Simulation summary

LiO [P-6m2], (11-20) surface, 6.2 Å film; HSE; EA: 0.93 eV
monoclinic barium iridate [C2/c, #15]; HSE (remark: doubtful: it includes the strain energy of another functional's geometry); formation enthalpy: -1.56 eV per atom
trigonal ordered K1.5Na1.5Bi [P3m1, #156]; GGA-PBEsol; formation enthalpy: -0.39 eV per atom
CuPtSb [F-43m], (110) surface, 6.4 Å film; r²SCAN (remark: doubtful); work function φ: 4.76 eV
Hg2NBr [P63/mmc], S substituting for Br (11-fold site), 1 in 8; r²SCAN+D3(BJ); net spin magnetization integrated over the cell: 1 μB; max. atomic spin moment ms: 0.786 μB
tetragonal V5Cr4Ni(110) [P4/mmm, #123], 8.2 Å thick layer; HSEsol; work function φ: 4.96 eV
triclinic ordered In0.5Ga0.5S0.125Se0.875 [P1, #1], neutral Vac_Ga center (site 1 of 4), 32-atom cell, μi = μi(pure element); r²SCAN+D3(BJ); formation energy E_f: 2.55 eV
rhombohedral Ti4Bi3Sb [R3, #146]; PET-MAD-S 1.6 (machine-learned potential); VRH shear modulus G: 39.94 GPa; Hill-averaged Young's modulus: 104.2 GPa; highest Gamma-point phonon wavenumber of the calculated cell: 219.3 cm-1; ΔE_mix vs. P213 TiBi and P213 TiSb: 7.737 meV atom⁻¹; polycrystalline Poisson's ratio ν (Hill average): 0.304; polycrystalline longitudinal sound velocity: 3.936 km s⁻¹